formula & space group & functional & result & observed \\
\hline
GdBi3O6 & P2/c & r²SCAN & ρ_calc 8.32 g/cm^3; atomization energy per atom 4.68 eV atom⁻¹ & - \\
CeGa2 & #191 & PBE & ρ_calc 6.89 g/cm^3; decomposition energy (negative if stable) -27 meV/atom; atomization energy per atom 3.80 eV atom⁻¹; density of states at the Fermi level 1.86 per eV per atom & - \\
CoFe(OH)4 & C2/m & r2SCAN+rVV10 & ρ_calc 3.82 g/cm^3; decomposition energy (negative if stable) 85 meV/atom; atomization energy per atom 4.18 eV atom⁻¹ & - \\
Ru2HfGe & Fm-3m & PBE & ρ_calc 12.27 g/cm^3; atomization energy per atom 6.53 eV atom⁻¹; density of states at the Fermi level 0.03 per eV per atom & - \\
Hf2Pd2In & #136 & PBE & ρ_calc 11.80 g/cm^3; decomposition energy (negative if stable) -47 meV/atom; atomization energy per atom 5.14 eV atom⁻¹; density of states at the Fermi level 0.58 per eV per atom & - \\
MgV2H6 & R-3m & r²SCAN & ρ_calc 3.70 g/cm^3; decomposition energy (negative if stable) 33 meV/atom; atomization energy per atom 3.03 eV atom⁻¹; density of states at the Fermi level 0.08 per eV per atom & - \\
PdCuZn2 & #225 & r²SCAN & ρ_calc 9.39 g/cm^3; decomposition energy (negative if stable) 25 meV/atom; atomization energy per atom 3.06 eV atom⁻¹; density of states at the Fermi level 0.30 per eV per atom & - \\
ordered Ba0.5Ca0.5ClF & #99 & r2SCAN+rVV10 & ρ_calc 3.98 g/cm^3; decomposition energy (negative if stable) 61 meV/atom; atomization energy per atom 5.07 eV atom⁻¹ & - \\
CsKAg2Cl4 & I-4 & r2SCAN+rVV10 & ρ_calc 3.83 g/cm^3; decomposition energy (negative if stable) 62 meV/atom; atomization energy per atom 3.10 eV atom⁻¹ & - \\
V2O5 & #9 & r2SCAN+U & ρ_calc 3.21 g/cm^3; decomposition energy (negative if stable) 12 meV/atom & V2O5 (orthorhombic, Pmmn): density 3.36 g/cm³ \\
KNiPS4 & #136 & r2SCAN+rVV10 & ρ_calc 2.38 g/cm^3; decomposition energy (negative if stable) 19 meV/atom; atomization energy per atom 3.81 eV atom⁻¹ & - \\
NaBC2O6 & C2221 & r²SCAN & ρ_calc 2.20 g/cm^3; decomposition energy (negative if stable) 7 meV/atom; atomization energy per atom 5.77 eV atom⁻¹ & - \\
BaV2F6 & #194 & r2SCAN+U & ρ_calc 4.02 g/cm^3 & - \\
Hf2ReB6 & P6/mmm & r²SCAN & ρ_calc 11.93 g/cm^3; decomposition energy (negative if stable) 216 meV/atom; atomization energy per atom 7.03 eV atom⁻¹; density of states at the Fermi level 0.29 per eV per atom & - \\
NaAg3In2 & #183 & r²SCAN & ρ_calc 7.16 g/cm^3; decomposition energy (negative if stable) 11 meV/atom; atomization energy per atom 2.53 eV atom⁻¹; density of states at the Fermi level 0.25 per eV per atom & - \\
GeP2H2 & Fdd2 & r²SCAN & ρ_calc 2.64 g/cm^3; decomposition energy (negative if stable) 37 meV/atom; atomization energy per atom 3.06 eV atom⁻¹ & - \\
CsNaPtC2 & #156 & r²SCAN & ρ_calc 4.88 g/cm^3; decomposition energy (negative if stable) 120 meV/atom; atomization energy per atom 4.58 eV atom⁻¹ & - \\
InSbS3 & Pnma & r2SCAN+rVV10 & ρ_calc 4.67 g/cm^3; decomposition energy (negative if stable) -11 meV/atom; atomization energy per atom 3.49 eV atom⁻¹ & - \\
As2O5 & #199 & r2SCAN+U & ρ_calc 2.53 g/cm^3 & As2O5 (phase not stated): density 4.32 g/cm³ (described as amorphous powder) \\
Ag2HgI4 & I-4 & r2SCAN+rVV10 & ρ_calc 6.03 g/cm^3; atomization energy per atom 2.13 eV atom⁻¹ & density 6.02 g/cm³ \\
spinel MnCr2S4 & - & r2SCAN+rVV10 & ρ_calc 3.74 g/cm^3; decomposition energy (negative if stable) -40 meV/atom; atomization energy per atom 4.44 eV atom⁻¹ & - \\
Sc2Rh5AgB2 & #123 & r²SCAN & ρ_calc 8.66 g/cm^3; atomization energy per atom 5.69 eV atom⁻¹; density of states at the Fermi level 0.069 per eV per atom & - \\
MnCrF5 & #15 & PBE & ρ_calc 3.59 g/cm^3; decomposition energy (negative if stable) 6 meV/atom; atomization energy per atom 4.48 eV atom⁻¹ & MnCrF5 (orthorhombic): density 3.72 g/cm³ \\
ScCoB2 & #62 & PBE & ρ_calc 5.14 g/cm^3; decomposition energy (negative if stable) 12 meV/atom; atomization energy per atom 6.10 eV atom⁻¹; density of states at the Fermi level 0.24 per eV per atom & - \\